DFT results

We ran TM on Co3Pd5 (P4/mmm) (+3% biaxial strain in the (001) plane, other dimensions held) and found that its density of states within about 0.2 eV of the Fermi energy is 0.930 states/eV per atom, its spin polarization P close to the Fermi level is -68.04 % and its maximum site-projected spin moment is 2.088 Bohr magnetons.
When L12 Al$_{3}$Ti (No. 221) (+1.5% biaxial strain in the (001) plane, other dimensions held) is calculated with DFT-LDA, the density of states within about 0.2 eV of the Fermi energy is 0.613 states/eV per atom and the average v$_{F}$ is 5.085 10⁵ m/s.